First-principles data

When Cd4Te3S (Cm, #8) is calculated with PBEsol, the energy of formation is -0.4 eV per atom.

We ran MS2 on TlMgBi (P4/nmm) and found that its energy of formation is -0.1 eV per atom.

When rock-salt strontium sulphide (Fm-3m, #225) is calculated with PET-OMat-S (machine-learned potential), the energy of formation is -2.2 eV per atom. In the lab, it shows a formation enthalpy of -468.6 kJ/mol, or -2.428 eV/atom (B1, 298 K).

We ran r2SCAN on WAlN2 (P3m1) and found that its energy of formation is -0.7 eV per atom.

When SrLa3 (Pm-3m, #221) is calculated with PBEsol, the energy of formation is 0.1 eV per atom.

We ran BLYP on anatase-type stannic oxide (I4_1/amd, #141) and found that its energy of formation is -1.6 eV per atom. When SnO2 (tetragonal, P42/mnm) is measured, the formation enthalpy is -577.63 kJ/mol (298 K).

When GaAl2SbP2 (P3m1, #156) is calculated with r2SCAN+rVV10, the energy of formation is -0.4 eV per atom.

When rock-salt SrSe (Fm-3m) is calculated with PBE, the energy of formation is -2.0 eV per atom. In experiments on it, the formation enthalpy is -2.104 eV/atom (298.15 K).

When VAlNAs (P3m1, #156) is calculated with r2SCAN, the energy of formation is -0.5 eV per atom.

We ran LDA on B1 cadmium(II) selenide (remark: doubtful: it includes the strain energy of another functional's geometry) and found that its energy of formation is -0.4 eV per atom. Measurements on CdSe (α, P63mc) find a formation enthalpy of -143.8 kJ/mol (298.15 K, second law evaluation, transpiration vapour pressure).

We ran LDA on HfPdSi (Pnma, #62) and found that its energy of formation is -1.0 eV per atom.

When TiWC (P3m1, #156) is calculated with revPBE, the energy of formation is -0.5 eV per atom.

We ran PET-OMAD-S (machine-learned potential) on WC-type TaC (P-6m2) and found that its energy of formation is -0.3 eV per atom. In experiments on TaC (Fm-3m), the formation enthalpy is -142.7 kJ/mol (298.15 K).

When Ti2VC3 (I4/mmm, #139) is calculated with r2SCAN, the energy of formation is -0.9 eV per atom.

When HfAu2Ga (Fm-3m) is calculated with PET-OMAD-S (machine-learned potential), the energy of formation is -0.4 eV per atom.

When MoTi2N3 (I4/mmm, #139) is calculated with PBEsol, the energy of formation is -1.4 eV per atom.